Computed values

formula & symmetry & functional & calculated band-gap energy [eV] \\
\hline
SnSi3S4Te4 & P1, #1 & LDA & 0.96 \\